DFT results

DFT (r2SCAN) run on amorphous Zr0.8Al0.2O1.38N0.35 on Ge (remark: a learned potential made the glass; this method failed its lab check) finished: dielectric layer mass density = 4.844 g cm⁻³, high-frequency dielectric constant of the insulator = 4.697
DFT (r2SCAN) run on BTaO4/GaN gate stack (remark: a learned potential made the glass) finished: dielectric layer mass density = 4.902 g cm⁻³, high-frequency dielectric constant of the insulator = 3.141
DFT (r2SCAN) run on amorphous Ta0.9Zr0.1O2.45 on GaN (remark: a learned potential made the glass) finished: dielectric layer mass density = 6.536 g cm⁻³, high-frequency dielectric constant of the insulator = 3.876
DFT (r2SCAN) run on Si0.8La0.2O1.9/GaN gate stack (remark: a learned potential made the glass) finished: dielectric layer mass density = 3.149 g cm⁻³, high-frequency dielectric constant of the insulator = 2.517
DFT (r2SCAN) run on HfO2/InP gate stack (remark: a learned potential made the glass; this method failed its lab check) finished: dielectric layer mass density = 8.912 g cm⁻³, high-frequency dielectric constant of the insulator = 4.128
DFT (r2SCAN) run on Ta2O5/GaN gate stack (remark: a learned potential made the glass) finished: dielectric layer mass density = 6.855 g cm⁻³, high-frequency dielectric constant of the insulator = 3.909
DFT (r2SCAN) run on Ta0.8La0.2O2.3/InAs gate stack (remark: a learned potential made the glass; this method failed its lab check) finished: dielectric layer mass density = 6.934 g cm⁻³, high-frequency dielectric constant of the insulator = 3.995
DFT (r2SCAN) run on amorphous B0.6Ge0.4O1.7 on GaN (remark: a learned potential made the glass) finished: dielectric layer mass density = 2.586 g cm⁻³, high-frequency dielectric constant of the insulator = 2.252